crystal, symmetry, method, dip position in the reflection spectrum [nm], dip reflectance [%]
orthorhombic Sr2PtAu, Amm2, r2SCAN meta-GGA, 500, 39
rhombohedral Sc12MoC7, R-3, r2SCAN meta-GGA, 410, 30
tetragonal SrPdAgGe2, I-4m2, r2SCAN meta-GGA, 500, 34
monoclinic PtRh3Se8, C2/m, r²SCAN+rVV10, 740, 45
hexagonal Ba2Mg6Al3, P-62m, r2SCAN meta-GGA, 590, 50
La3AuC, P21/m, r2SCAN meta-GGA, 610, 46
tetragonal HfNbIr2, P4/mmm, r2SCAN meta-GGA, 710, 47
orthorhombic Sc6MgPd5, Immm, r2SCAN meta-GGA, 420, 29